clean ruthenium (0001) surface, reaction [C6H17N2Si]* + Ru(EtCp)2 → EtCp* + [C6H17N2Si]Ru(EtCp)* (Ru(EtCp)2 = bis(ethylcyclopentadienyl)ruthenium) at a full inhibitor layer of bis(dimethylamino)dimethylsilane (bound by SiMe2(NMe2)2 → SiC6H17N2* + ½ H2; 1.9 per nm²), 1.57 nm² periodic slab, gas held at 10 Pa | transition-state theory on rev-vdW-DF2//r2SCAN+rVV10 (remark: not checked against measurements; a structure isn't fully relaxed; from a constrained structure, not a true saddle; with estimated vibrations) | log10 of the rate constant of the reaction from the adsorbed state in s⁻¹ (250 °C) -30.0